Computed values

| Formula | Space group | Case | Functional | Remark | Result |
|---|---|---|---|---|---|
| orthorhombic Ti₃Ta | Imm2 | - | DFT-HSE06 | - | electronic DOS in a window of about ±0.2 eV centered on the Fermi energy 0.804 states/eV per atom; mean magnitude of the group velocity on the Fermi surface 3.809 10⁵ m/s |
| tetragonal LaAg₂Sn₂ (100) | I4/mmm | 9.0 Å slab | DFT-r2SCAN | doubtful | electronic DOS in a window of about ±0.2 eV centered on the Fermi energy 0.540 states/eV per atom |
| rhombohedral Cu₂Sn₃ (0001) | R3̄c | 5.2 Å slab | DFT-PBEsol | - | electronic DOS in a window of about ±0.2 eV centered on the Fermi energy 0.477 states/eV per atom |
| tetragonal Ta₂NbRu₂Cu | P4mm | - | DFT-r2SCAN | - | electronic DOS in a window of about ±0.2 eV centered on the Fermi energy 0.636 states/eV per atom |
| Sr2PtZn | P21/m | (100) surface, 5.8 Å film | r2SCAN+SOC | - | electronic DOS in a window of about ±0.2 eV centered on the Fermi energy 0.550 states/eV per atom |
| Cu₃Sn | - | (001) slab, thickness ≈ 10 Å, Ti substituted for the outermost Sn | DFT-r2SCAN | - | electronic DOS in a window of about ±0.2 eV centered on the Fermi energy 0.670 states/eV per atom |
| Nb4Pt | Fmmm | - | DFT-PBEsol | - | electronic DOS in a window of about ±0.2 eV centered on the Fermi energy 1.023 states/eV per atom; Hill-averaged shear modulus G_H 59.00 GPa; E_VRH 161.4 GPa; Poisson's ratio (Voigt–Reuss–Hill average) 0.368; v_L (polycrystal) 5.038 km s⁻¹; transverse wave speed c_T in a polycrystalline solid 2.305 km s⁻¹ |
| Hf3CoGe2 | Pnma | (100) surface, 5.3 Å film | DFT-HSE06 | - | electronic DOS in a window of about ±0.2 eV centered on the Fermi energy 0.503 states/eV per atom |
| trigonal SnGeTe₃ | P3̄1m | - | rVV10 | - | electronic DOS in a window of about ±0.2 eV centered on the Fermi energy 0.438 states/eV per atom |
| rhombohedral Zr₂GaC (112̄0) | R3m | 9.9 Å slab | vdW-DF3-opt1 | - | electronic DOS in a window of about ±0.2 eV centered on the Fermi energy 0.614 states/eV per atom |
| hexagonal Mn₂Te₃ | P6₃/mcm | - | DFT (LDA) | - | electronic DOS in a window of about ±0.2 eV centered on the Fermi energy 0.940 states/eV per atom; spin polarisation of the electronic states near the Fermi level -19.83 %; maximum site-projected spin moment 2.923 μB |
| NbPtCu | - | (112̄0) slab, thickness ≈ 9 Å, Ni substituted for the outermost Cu | DFT (LDA) | - | electronic DOS in a window of about ±0.2 eV centered on the Fermi energy 0.896 states/eV per atom |
| rhombohedral In₃Te₂ (112̄0) | R3̄m | 4.3 Å slab | DFT-r2SCAN | doubtful | electronic DOS in a window of about ±0.2 eV centered on the Fermi energy 0.229 states/eV per atom |
| trigonal Ba₂MgSn₆ (112̄0) | P3̄m1 | 6.9 Å slab | v2-sregTM | - | electronic DOS in a window of about ±0.2 eV centered on the Fermi energy 0.531 states/eV per atom |
| monoclinic Sc₅ZrSb₆ (010) | C2/m | 12.3 Å slab | DFT-r2SCAN | - | electronic DOS in a window of about ±0.2 eV centered on the Fermi energy 0.352 states/eV per atom |
| VRuGa | I4mm | - | DFT-HSE06 | - | electronic DOS in a window of about ±0.2 eV centered on the Fermi energy 0.313 states/eV per atom; mean magnitude of the group velocity on the Fermi surface 4.300 10⁵ m/s |
| rhombohedral Ru₂PtNiAl₄ (112̄0) | R3̄m | 10.5 Å slab | DFT-PBEsol | doubtful | electronic DOS in a window of about ±0.2 eV centered on the Fermi energy 0.371 states/eV per atom |
| orthorhombic Mn₃P (001) | Cmcm | 3.4 Å slab | DFT-r2SCAN | not the ground state | electronic DOS in a window of about ±0.2 eV centered on the Fermi energy 0.485 states/eV per atom; spin polarisation of the electronic states near the Fermi level -2.56 %; maximum site-projected spin moment 3.922 μB |
| RbMnSe2 | I-4m2 | - | DFT-PBEsol | - | electronic DOS in a window of about ±0.2 eV centered on the Fermi energy 0.451 states/eV per atom; mean magnitude of the group velocity on the Fermi surface 3.197 10⁵ m/s; spin polarisation of the electronic states near the Fermi level 99.98 %; maximum site-projected spin moment 3.651 μB |
| hexagonal Y₃NiAl₃Ge₂ | P6̄2m | - | GAM | - | electronic DOS in a window of about ±0.2 eV centered on the Fermi energy 0.417 states/eV per atom |
| Ca2LaN2 | R-3m | (11-20) surface, 3.7 Å film | DFT-r2SCAN | - | electronic DOS in a window of about ±0.2 eV centered on the Fermi energy 0.242 states/eV per atom |
| cubic CaAlF₆ (001) | Fm3̄m | 12.1 Å slab | r2SCAN+D4 | - | electronic DOS in a window of about ±0.2 eV centered on the Fermi energy 1.554 states/eV per atom |
| tetragonal SrAuBi₂ | P4/nmm | - | DFT-HSE06 | - | electronic DOS in a window of about ±0.2 eV centered on the Fermi energy 0.444 states/eV per atom |
| tetragonal Sr₂Cu | I4/mcm | - | r2SCAN+SOC | - | electronic DOS in a window of about ±0.2 eV centered on the Fermi energy 0.785 states/eV per atom |
| hexagonal Mg₆MnGa₂ | P6̄2m | - | DFT-PBEsol | not the ground state | electronic DOS in a window of about ±0.2 eV centered on the Fermi energy 0.573 states/eV per atom; spin polarisation of the electronic states near the Fermi level -50.28 %; Hill-averaged shear modulus G_H 29.63 GPa; E_VRH 73.28 GPa; elastic stiffness c11 98.02 GPa; elastic stiffness c12 25.99 GPa |
| Mg2Ir3Sb | - | (10-10) film, about 8 Å thick (on the ordered crystal's own axes), with In for the outermost Mg | DFT-PBEsol | - | electronic DOS in a window of about ±0.2 eV centered on the Fermi energy 0.380 states/eV per atom |
| PdAg4Sn | - | (100) film, about 9 Å thick (on the ordered crystal's own axes) | DFT-PBEsol | doubtful | electronic DOS in a window of about ±0.2 eV centered on the Fermi energy 0.239 states/eV per atom |
| cubic V₂WFe (110) | Fm3̄m | 6.2 Å slab | DFT-PBEsol | doubtful | electronic DOS in a window of about ±0.2 eV centered on the Fermi energy 1.098 states/eV per atom; spin polarisation of the electronic states near the Fermi level -7.19 %; maximum site-projected spin moment 1.519 μB |
| trigonal ordered Ba₀.₅Sr₀.₅PdP (112̄0) | P3̄m1 | 4.1 Å slab | r2SCAN+SOC | - | electronic DOS in a window of about ±0.2 eV centered on the Fermi energy 0.377 states/eV per atom |
| monoclinic Y₂Al₃Si₂ (100) | C2/m | 14.9 Å slab | HISS | - | electronic DOS in a window of about ±0.2 eV centered on the Fermi energy 0.332 states/eV per atom |
| orthorhombic Ti₃Mo (110) | Imma | 4.5 Å slab | DFT-PBEsol | - | electronic DOS in a window of about ±0.2 eV centered on the Fermi energy 1.421 states/eV per atom |
| hexagonal BaCu₂Si (101̄0) | P6₃/mmc | 10.7 Å slab | DFT-HSE06 | - | electronic DOS in a window of about ±0.2 eV centered on the Fermi energy 0.241 states/eV per atom |